Simulation summary

At the optB88-vdW//rev-vdW-DF2 level, the reaction Ru(PhEt)(chd)* + O* → Ru(cyclo[C(CHCH3)CHCHCHCHCH])(chd)* + OH* on Ru(0001) (PhEt: ethylbenzene, chd: 1,3-cyclohexadiene) (remark: the same calculation in rev-vdW-DF2 missed its lab check) shows an E_act vs. separately adsorbed reactants of 1.46 eV.
At the PBE0-D3(BJ)/SMD//B3LYP-D4 level, the aqueous cleavage of the Si-Si bond of SiH3-SiH3 (a cluster model of silicon) by water (helped by ethylenediamine) (associative pathway, 3 additional explicit waters, etchant concentration 1 mol/L) (remark: this method missed its lab check; the change with temperature is unreliable) shows a log10(k_Eyring/s⁻¹) per bond at 80 °C with 1 mol/L etchant of 1.6.
According to ωB97M-V//PBE0-D3(BJ) in PySCF, the gas-phase reaction SiMe2(OMe)2 + H2O → SiMe(OH)(OMe)2 + CH4 (remark: not checked against measurements; the barrier from the reactants' complex may be much higher) has a single-step enthalpy of the transition state relative to separated reactants at 298 K of 170.6 kJ/mol.
At the r2SCAN ΔSCF on r2SCAN+rVV10 geometries level, a Cl atom (bonded to Ta, and to Al of the surface; Cl-Ta 2.72 Å, Cl-surface Al 2.31 Å) of intact adsorbed TaCl5 on amorphous Al2O3 surface at a coverage of 7.2 F atoms per nm² (surface coverage 0.90 nm⁻²) (remark: its lab check passed, but had no case like this; one small patch, and a learned potential made the glass; the surface is metastable, as it has a lower form; a bond of the surface opens) shows a Cl 2p3/2 BE (vs. E_vac of the adsorbate-free surface, one-point calibration to experiment) of 205.34 eV.
At the a collision-limit estimate on CCSD(T)//PBE0-D3(BJ) level, the gas-phase reaction AlMe2(NHiPr) → AlMe2 + NHiPr (remark: not checked against measurements) shows a log10 of the upper limit to the high-pressure-limit rate constant (s⁻¹) at 200 °C of -28.2, a log10 of the upper limit to the high-pressure-limit rate constant (s⁻¹) at 300 °C of -19.8 and a log10 of the upper limit to the high-pressure-limit rate constant (s⁻¹) at 400 °C of -13.9.
According to HISS, an O vacancy near the interface of amorphous ZrO2 on amorphous SiO2 (1.2 Å into the amorphous ZrO2 from interface 1, total charge 0, reaction: the O vacancy + H2 → 2 H on its cations) (remark: one path at one site in one model; the bonds that change differ from those named; the H2 is bound to the site; may include a change elsewhere in the stack; not checked against measurements) has a barrier for the forward reaction of 0.16 eV, an activation energy for the reverse reaction, Ea,r of 1.79 eV and a ΔE_rxn of -1.63 eV.
At the ωB97M-V//r2SCAN+rVV10 level, the reaction MoO2Cl2 → MoO2Cl* + Cl* on amorphous MoO3 with 4.1 OH/nm² (model of the native oxide on Mo) (1.46 nm² surface unit cell) (remark: r2SCAN+rVV10 missed its lab check on barriers; a lower path may exist; from a constrained structure, not a true saddle; one patch of a glass that a learned potential made) shows an activation energy from the adsorbed state of 0.35 eV and an ETS relative to the separated reactants of -0.34 eV.
According to HSE06-D3(BJ)//r2SCAN+rVV10, the reaction SiH2(g) + H* → SiH3* (insertion in a surface bond) at a surface Si atom on hydrogen-passivated silicon (001) 2×1 surface with one buried C atom just under the reaction site (surface cell area 2.36 nm²) (remark: not checked against measurements; a structure isn't fully relaxed) has a reaction energy relative to the separated reactants of -2.99 eV.
According to HSE, Al0.75Sc0.25N (wurtzite), Mg content 8.33% and Ti content 8.33% of cation sites (cell and ions relaxed to zero stress, single Al28Sc12Ti4Mg4N48 SQS cell) (remark: the same calculation in r2SCAN+rVV10 missed its lab check) has an ε∞ perpendicular to c of 4.87 and an electronic contribution-only relative permittivity ε∞,33, 3 ∥ c of 5.16.
At the r2SCAN+rVV10 level, a 5-atom Ta cluster on bare GaN(10-10) (lowest heaped or upright form) shows a minimum Ta–Ta distance within the cluster of 2.45 Å, a nearest-neighbor distance to a surface N atom of 1.89 Å, a qB(cluster) of 2.97 e, a net spin magnetization of the cluster by Hirshfeld partitioning of 0.9 μB and a cluster–support adhesion energy, E_adh (gas-phase cluster fixed in the adsorbed geometry as reference, positive for binding) of 15.46 eV.
At the scalar-relativistic r2SCAN level, a free pair of neutral manganese and krypton atoms (state: lowest found, ratio: interaction energy / unscreened nuclear repulsion energy) (remark: not checked against measurements) shows a screening function φ(1.2 Å) of 0.00472, a screening function φ(1.3 Å) of 0.00344, a screening function φ(1.4 Å) of 0.00252, a screening function φ(1.5 Å) of 0.00187, a screening function φ(1.6 Å) of 0.00140 and a screening function φ(1.8 Å) of 0.000750.
At the r2SCAN on r2SCAN+rVV10 geometries level, a Br atom (bonded to H, and to Ir of the surface) of intact adsorbed HBr on clean Ir(111) surface (surface coverage 0.98 nm⁻²) (remark: at best metastable, as a reacted form is lower) shows a Bader atomic charge q(Br) in the electronic ground state of -0.04 e, a net Bader charge of the core-ionized bromine atom, core-hole charge included of 0.27 e and a screening electrons gained by the adsorbate with the core hole (Bader count, which overstates charge transfer) of 0.59.
According to transition-state theory on r2SCAN+rVV10, SiHCl3 adsorbed on a-SiO2 with a surface OH coverage of 4.1 per nm² (at a gas pressure of 10 Pa, in a 1.45 nm² simulation cell) (remark: not checked against measurements; one patch of a glass that a learned potential made; the slab has a lower form) has a log10 θeq of the intact molecule at 250 °C, neglecting reactions of -6.8.
According to r2SCAN-D4//ωB97X-D3(BJ), the gas-phase ion-pair formation e⁻ + InMe2(iBu) → InMe(iBu)⁺ + CH3⁻ + e⁻ (remark: not checked against measurements) has a reaction threshold energy from thermochemistry at 0 K of 8.15 eV.
According to HSE06 on r2SCAN geometries, a Ga atom (bonded to 4 O at 1.82 to 1.95 Å) in low-density a-InGaZnO4 (ρ = 4.75 g/cm³) (defect-free, melt-quenched sample 6) (remark: such values missed their lab check; a learned potential made the glass) has a ⁷¹Ga quadrupolar coupling constant C_Q of -24.1 MHz.
According to PBE0-D3(BJ) on r2SCAN+rVV10 geometries, the reaction Si-C + NH3 → Si-NH2 + H-C of one molecule with one Si-C bond in amorphous SiBCN with 8 at.% H (Si28B24N54C8H10 model) (scission of a representative 1.81 Å bond, with 2 N and 2 C around the attacked silicon and 2 B and 2 Si around the leaving carbon, whose other bonds lie 81°, 104° and 132° from it) (remark: the same calculation in r2SCAN+rVV10 missed its lab check on reaction energies; the glass is a bond-switching model; other bonds change too; this glass's gap and easiest reactions may be those of defects; the attacked bond doesn't fully break) has a ΔrE relative to the infinitely separated molecule and glass, negative if exoergic of 2.72 eV.
According to r2SCAN+rVV10, a slab model of the monoclinic HfO2 (010) surface (P21/c, free-standing, 6 cation layers) (each face with 1 O exchanged for NH per 26 Å²) (remark: not checked against measurements) has an average bond length of surface NH bridging 2 metal atoms of 2.06 Å, an avg. NH Bader charge (at the surface, bound to 2 cations) of -1.15 e, an average bond length of 2-fold coordinated surface O of 1.97 Å, a mean net Bader charge of surface O coordinated to 2 metal atoms of -1.25 e, an average bond length of 4-fold coordinated surface O of 2.21 Å and a mean net Bader charge of surface O coordinated to 4 metal atoms of -1.37 e.
According to scalar-relativistic MP2, a free pair of neutral silver and cadmium atoms (classical trajectories on the repulsive branch of the lowest potential curve found, at the stated c.m. energy) (remark: not checked against measurements; less sure, as one determinant describes the pair poorly) has a momentum-transfer cross section at 100 eV of 5.38 Å² and a momentum-transfer cross section at 300 eV of 3.45 Å².
According to TASK, interstitial H near the monoclinic HfO2(001)/amorphous SiO2 interface (3.4 Å inside a-SiO2 from interface 2, coordinated by 1 O (q = +1) or 1 Si (q = -1)) (remark: one site in one model; a metastable level in HSE06; its depth differs with its charge; the same calculation in HSE06 missed its lab check) has a defect level (+1/0) measured from the valence band edge of monoclinic HfO2 of 5.12 eV.
According to rev-vdW-DF2//r2SCAN+rVV10, the reaction H2S(g) → S(surface) + H2(g) on initially bare NiAl(110), after adsorbing 1.1 S per nm² (0.92 nm² cell) (remark: r2SCAN+rVV10 missed its lab check) has a mean energy change of the reaction on going from zero to this coverage of -1.70 eV.
According to DD-RSH-CAM, an interstitial Mn atom (Mn_i) in 2H-tungsten disulfide (P63/mmc) (remark: a lower state may be missing; a further charge may be stable; this method missed its lab check) has a highest stable defect charge state of 2 e and a lowest stable defect charge state of 0.00 e.
According to rev-vdW-DF2, CH3CHC adsorbed on Si-terminated Mo5Si3(110) (remark: this method missed its lab check) has an E_f (vs. CH4(g), H2(g)) of 2.37 eV.
According to LAK, CrB-type tantalum monoboride (r2SCAN-relaxed structure, c < a < b) has an areal ballistic conductance for transport normal to the (111) plane of 0.490 ×10¹⁵ S/m².
At the PBEsol on r2SCAN geometries level, Zn at the Al position (ZnAl) in TiAl3 (titanium trialuminide) (I4/mmm) (lowest-energy inequivalent site) (remark: not checked against measurements) shows a solution energy of Zn relative to bulk Zn and bulk Al of 0.47 eV.